Computed values

compound  system  theory  remark  result
TeEt2 adsorbed on α-cristobalite SiO2(101) with 4.9 single silanols per nm²  coverage 0.61 per nm², intact  rev-vdW-DF2//r2SCAN+rVV10  the same calculation in r2SCAN+rVV10 missed its lab check  adsorption energy, defined as E(adsorbate/surface) − E(surface) − E(free adsorbate) -0.67 eV
adsorption system of SiH3 on hydroxylated Al2O3(0001) (α phase), 15.3 bridging OH nm^-2  adsorbed as the whole molecule, 0.73 per square nanometre  rev-vdW-DF2//r2SCAN+rVV10  not checked against measurements  adsorption energy, defined as E(adsorbate/surface) − E(surface) − E(free adsorbate) -0.28 eV
W(NtBu)2(NMe2)2 adsorbed on hydroxylated monoclinic HfO2(-111), with 2.3 terminal OH, 2.3 bridging OH and 2.3 H2O per nm²  adsorbed as the whole molecule, 0.57 per square nanometre  RPBE-D3//r2SCAN+rVV10  not checked against measurements  adsorption energy, defined as E(adsorbate/surface) − E(surface) − E(free adsorbate) -1.08 eV
RuO4 adsorbed on Si(111), with one CH3 on each top Si atom  coverage 0.87 per nm², intact  HSE06-D3//r2SCAN+rVV10  not checked against measurements; the program warned about an electronic state; the gap nearly closes, so it's sensitive to the cell and method; at best metastable, as a reacted form is lower in r2SCAN+rVV10  adsorption energy, defined as E(adsorbate/surface) − E(surface) − E(free adsorbate) -0.46 eV
adsorbed Cl atom on Cl-precovered Ru(0001), precoverage 6.9 × 10¹⁴ cm⁻²  lateral cell area: 1.02 nm²  optB88-vdW//rev-vdW-DF2  the same calculation in rev-vdW-DF2 missed its lab check on clean surfaces  energy of adsorption (negative = exothermic) -2.83 eV; ΔE_ads relative to the clean surface (positive = weaker adsorption) 1.11 eV